| crystal | symmetry | case | theory | remark | result |
|---|---|---|---|---|---|
| L12 FePd3 | - | tantalum-on-palladium substitution (Ta_Pd), 1 in 24 | rev-vdW-DF2 | doubtful: it includes the strain energy of another functional's geometry | substitution energy -0.91 eV |
| cubic indium arsenide | F-43m, no. 216 | carbon-on-arsenic substitution (C_As), 1 in 16 | DFT-r2SCAN | - | lattice constant a 6.038 Å; mean distance from the doped site to its 4 nearest neighbours 2.223 Å; change in volume per atom -3.431 % |
| Sc5Si3 | P63/mcm, no. 193 | yttrium-on-scandium substitution (Y_Sc) (15-fold site), 1 in 30 | OFR2 | - | density of states within about 0.4 eV of the Fermi level 0.647 states/eV per atom |
| zinc silicate-V | - | copper-on-zinc substitution (Cu_Zn) (site 2 of 3), 1 in 8 | DFT-PBEsol | - | computed gap between filled and empty levels 0.000 eV |
| PtIn2 | - | (101)-oriented slab, about 11 Å thick | rev-vdW-DF2 | doubtful | density of states within about 0.2 eV of the Fermi level 0.456 states/eV per atom |
| CoNi2Al2 | - | (001) film, about 7 Å thick (on the ordered crystal's own axes), with Cu for the outermost Ni | PBEsol+SOC | - | work function 4.62 eV |
| K2NaSbO4 | I-4, no. 82 | (100) surface plane, 9.2 Å film | DFT (LDA) | doubtful: it includes the strain energy of another functional's geometry | surface energy 0.46 J/m2 |
| MgMnBi2S4Br2 | C2/m | (110) surface, 11.1 Å film | PBEsol+U | not the ground state | electron affinity 4.11 eV |
| TiMo4 | R-3m | Ta substituting for Ti, 1 in 7 | HSE12s | - | density of states within about 0.4 eV of the Fermi level 0.430 states/eV per atom |
| SrSn2Te3 | Pmc21, no. 26 | neutral tin monovacancy (V_Sn) (6-fold site), 24-atom cell | DFT-r2SCAN | - | mean outward shift of the defect site's first shell of neighbours 0.058 Å; largest shift of a host atom 0.315 Å |
| Y3RhPd2InSn2 | Cm, no. 8 | neutral palladium interstitial (Pd_i), 27-atom cell | DFT-HSE06 | - | density of states within about 0.4 eV of the Fermi level 0.366 states/eV per atom |
| Nb3V3CoRh | R3, no. 146 | - | DFT-PBEsol | - | density of states within about 0.4 eV of the Fermi level 1.061 states/eV per atom; energy of mixing from Nb6CoRh and V6CoRh in the Pm-3 structure 40.35 meV/atom; shear modulus (Hill average) 94.39 GPa; Young's modulus (Hill average) 247.5 GPa; highest zone-centre vibration of the computed cell 336.9 cm⁻¹; Poisson's ratio (Hill average) 0.311 |
| Zn5SSe2Te2 | I-4m2 | - | DFT-PBEsol | without LO-TO splitting | highest zone-center phonon frequency 278 cm-1 |
| L10 NiFe | - | germanium-on-nickel substitution (Ge_Ni), 25% Ge | DFT-r2SCAN | - | lattice constant a 2.500 Å; lattice constant c 3.702 Å; mean distance from the doped site to its 12 nearest neighbours 2.540 Å; change in volume per atom 3.675 % |
| CsVSSe2 | P-1 | (010) surface, 13.1 Å film | DFT-PBEsol | - | work function 3.34 eV |
| Mo2As3 | P21/m, no. 11 | (100) surface plane, 12.0 Å film | DFT-r2SCAN | - | work function 5.18 eV |